DFT results

the (010) Sr3Mg2Au3Sn surface [Amm2, no. 38] (t_film = 6.7 Å) was studied in N12 (remark: doubtful: it includes the strain energy of another functional's geometry), where its surface energy equals 0.78 J/m².
The (110) surface of HfTi2AlN [Cmcm] (8.9 Å film) was studied in SG4 (remark: doubtful: it includes the strain energy of another functional's geometry), where its surface energy equals 2.58 J/m².
Within hybrid DFT (HSE06), the (110) surface of Ni2CuAl3 [P4/mmm] (8.2 Å film) (remark: doubtful: it includes the strain energy of another functional's geometry) is found to have a surface energy of 1.56 J/m².
the (010) WGeAs surface [C2/m, no. 12] (t_film = 6.5 Å) was studied in r²SCAN+SOC (remark: doubtful: it includes the strain energy of another functional's geometry), where its surface energy equals 1.77 J/m².